crystal & symmetry & case & theory & result \\
\hline
Mo3S5Se & R3, #146 & - & rVV10 & elastic tensor component C13 27.71 GPa; elastic tensor component C33 41.62 GPa; elastic tensor component C44 13.32 GPa; Poisson's ratio (Voigt–Reuss–Hill average) 0.247 \\
Ni2Sn3 & P-3m1 & on the lattice of Ni2In3 & MACE-MPA-0 (machine-learned potential) & min. optical phonon freq. at Γ (imag. as negative) 57.71 cm-1 \\
anatase hafnium oxide & - & - & DFT (PBEsol) & min. optical phonon freq. at Γ (imag. as negative) 112.9 cm-1 \\
PdCaSr2Ba & P4/mmm, #123 & - & DFT (r2SCAN) & a-axis lattice constant 6.115 Å; lattice constant c 5.866 Å; ρ 3.475 g cm⁻³; average nearest-neighbor distance 3.244 Å \\
InAlO2 & I4mm, #107 & under uniaxial strain of -2% in the [110] direction & r2SCAN+D4 & strain energy 5.634 meV atom⁻¹; uniaxial stress (+ tensile, − compressive) -6.008 GPa \\
Sc2LaNO2 & P-3m1, #164 & - & r2SCAN+SOC & calculated energy band gap 0.00 eV \\
Ni5Zr & Cmmm, #65 & under uniaxial strain of -0.8% in the [010] direction & PET-OMAD-S (machine-learned potential) & min. optical phonon freq. at Γ (imag. as negative) 135.7 cm-1 \\
NiHfP & P-6m2, #187 & - & MACE-MPA-0 (machine-learned potential) & volume 14.5 Å³/atom \\